With ωB97M-V//ωB97X-D3(BJ), we obtain for gaseous VCp(OH)⁺ (triplet, cation of: (cyclopentadienyl)(hydroxo)vanadium) (remark: the singlet is spin-contaminated, so the true gap is probably about twice this) a ΔE_elec(singlet − triplet) of 0.40 eV. Calculations on gaseous CoCp(CO)(thf) (name: carbonyl(cyclopentadienyl)(tetrahydrofuran)cobalt) with B2GP-PLYP-D3(BJ)//ωB97X-D3(BJ) (remark: the singlet is spin-contaminated, so the true gap may differ much; a ground state's spin is unsure; spin-contaminated) yield a ΔE_elec(singlet − triplet) of -0.58 eV.